Simulation summary

HSE06 predicts that In on the Pd site (In_Pd) (11-fold site) in Pd2Ge (P31m, No. 157) (1 out of 18) has a N(E) within ~0.4 eV of E_F of 0.168 states/eV per atom. r²SCAN+SOC predicts that IrNiGe2 (Pmc21, No. 26) has a N(E) within ~0.4 eV of E_F of 0.304 states/eV per atom. r2SCAN gives Pt on the Ni site (Pt_Ni) in Heusler LiNi2Ge (1 out of 16) a N(E) within ~0.4 eV of E_F of 0.570 states/eV per atom. r2SCAN gives the neutral N interstitial (N_i) in PdAu3Cu2In3 (P-62m, No. 189) (27-site supercell) a N(E) within ~0.4 eV of E_F of 0.307 states/eV per atom.